We ran DFT (r2SCAN) on Mg2CdZnS4 (space group R3m) and found that its density is 4.104 g/cm³, its mean distance to the nearest neighbour is 2.598 Å, its lattice constant a is 3.698 Å, its lattice constant c is 36.35 Å and its mean distance from the S site to its 6 nearest neighbours is 2.619 Å.
We ran EAM (force field) on TiTaW2 (space group F-43m) and found that its shear modulus (Hill average) is 93.62 GPa, its Young's modulus (Hill average) is 243.7 GPa, its elastic constant C11 is 294.0 GPa, its elastic constant C12 is 159.7 GPa, its elastic constant C44 is 117.0 GPa and its Poisson's ratio (Hill average) is 0.301.